DFT results

Task: estimate the r2SCAN+D3(BJ) result for ZrTiSe₆ [Pm].
Answer: heat of formation -1.1 eV/atom

Task: estimate the DFT-HSE06 result for CaNi3Al2 [P6/mmm] (at 4 GPa).
Answer: lowest optical-branch frequency at the BZ center (negative for an imaginary mode) -25.68 1/cm

Q: What does DFT-PBEsol give for BaCu [Cmcm]?
A: The calculated density is 5.346 g/cm³, the nearest-neighbor distance averaged over all atoms is 2.836 Å, the lattice constant a is 4.402 Å, the unit cell dimension b is 12.90 Å, the cell parameter along the c axis is 4.394 Å and the mean Cu-site bond distance (CN = 2) is 2.483 Å.

Q: What does SevenNet-0 (machine-learned potential) give for NaHS [I4/m] (biaxially strained by +2.4% in the (001) plane)?
A: The elastic strain energy is 2.374 meV per atom and the average in-plane stress (tensile positive) is 0.807 GPa.

Q: What does DFT-PBEsol give for HgBi₂F₈ [C2/m]?
A: The V/N is 15 Å3/atom.

Task: estimate the WC result for RbAsCl3F [P1].
Answer: computed minimum direct energy gap 3.701 eV

Q: What does PET-OMat-S (machine-learned potential) give for MnGeN₂ [P6₃/mmc] (at the lattice parameters of CoGeN₂)?
A: The lowest optical-branch frequency at the BZ center (negative for an imaginary mode) is 58.95 1/cm.

Task: estimate the DFT-r2SCAN result for Ba₃Lu₄O₉ [R3] (+2.4% (101̄0) biaxial strain, out-of-plane dimension fixed).
Answer: average in-plane stress (tensile positive) 6.078 GPa

Task: estimate the DFT-PBEsol result for MgGeO3 [C2/m].
Answer: directional harmonic mean hole mass ⟨1/m_h*⟩⁻¹ 2.878 m_e, modulus of rigidity (Hill average) 71.07 GPa, E_VRH 179.8 GPa, VRH Poisson's ratio 0.265 and v_L (polycrystal) 7.086 km s⁻¹
Measurements on MgGeO3 (ilmenite structure, R-3) find a longitudinal speed of sound of 7.97 km/s (polycrystal).

Task: estimate the MACE-MPA-0 (machine-learned potential) result for Hg2ZnSe3 [Imm2].
Answer: V/N 28 Å3/atom

Task: estimate the DFT-PBEsol result for TiCr₅ [C2/m] (biaxially strained by -0.8% in the (010) plane).
Answer: lowest optical-branch frequency at the BZ center (negative for an imaginary mode) 221.9 1/cm

Q: What does DFT-PBEsol give for IrIn₆ [P4/mmm] (external pressure of 3 GPa) (remark: without LO-TO splitting)?
A: The highest optical phonon frequency at Γ is 173 1/cm.

Q: What does DFT-PBEsol give for W₂IrNi [Pmmm]?
A: The V/N is 14 Å3/atom.

Task: estimate the DFT (LDA) result for Ca₃SbBr₂Cl [P4/mmm] (remark: doubtful: it includes the strain energy of another functional's geometry).
Answer: ΔE_mix vs. Pm3̄m Ca₃SbBr₃ and Pm3̄m Ca₃SbCl₃ 2.817 meV per atom

Q: What does DFT-PBEsol give for MgZnHfTiN₄ [P2/m] (biaxially strained by +1.2% in the (001) plane)?
A: The lowest optical-branch frequency at the BZ center (negative for an imaginary mode) is -209.5 1/cm.

Q: What does DFT (LDA) give for CaCdO₂ [Pnma] (remark: doubtful: it includes the strain energy of another functional's geometry)?
A: The heat of formation is -2.2 eV/atom.